First-principles data

Compound  System  Theory  Remark  Reaction enthalpy at 298 K [eV]
reaction Ru(chd)(CO)3(g) → Ru(s) + chd(g) + 3 CO(g)  chd: 1,3-cyclohexadiene  ωB97M(2) with measured sublimation enthalpies  the same calculation in ωB97M-V missed its lab check  2.26
reaction MoBr4(g) + SiH4(g) → Mo(s) + SiBr4(g) + 2 H2(g)  -  ωB97M-V with measured sublimation enthalpies  this method missed its lab check  -3.28